Within HSE06, delta-WC (uniaxial [0001] strain of +0.8%) is found to have a calculated energy gap of 0.0 eV. In the lab, unstrained WC (P-6m2) shows a band gap of 0 eV (a metal, no gap).
Within r²SCANh, layered LiNbO2 (uniaxial [11-20] strain of -1%) is found to have a calculated energy gap of 2.3 eV.
Hg1 Mn3 Te4 in P1, no. 1 was studied in r²SCAN+rVV10, where its calculated energy gap equals 1.4 eV.
Cs3TaO2S2 in Imm2 (at 0.5 GPa) was studied in HSE06, where its calculated energy gap equals 4.2 eV.
Within r²SCAN, Cd2 Mg2 S5 Se1 Zn2 in P1, no. 1 is found to have a calculated energy gap of 2.4 eV.
tetragonal GeS2 in I-42d was studied in HSE06+D3(BJ), where its calculated energy gap equals 3.6 eV. In experiments on GeS2 (amorphous), the optical gap is 3.07 eV.
Au2 Cu1 Nb3 Zn6 in Cmmm, no. 65 was studied in vdW-DF-cx, where its calculated energy gap equals 0.0 eV.
Cl2 Nb1 Se2 in C2/m, no. 12 was studied in HISS, where its calculated energy gap equals 2.1 eV.
Within DSH, Al1 Cs1 F6 Zn1 in P312, no. 149 is found to have a calculated energy gap of 12.3 eV.
Within LDA+SOC, La1 Pd2 Si1 in R-3m, no. 166 (at the lattice parameters of LaPd2Ga) is found to have a calculated energy gap of 0.0 eV.
Rb1 S4 Tl1 Y2 in P-6m2, no. 187 (at the lattice parameters of RbY2TlSe4) was studied in SCAN, where its calculated energy gap equals 2.3 eV.
K1 Se8 in I-4m2, no. 119 was studied in HSE06, where its calculated energy gap equals 0.0 eV.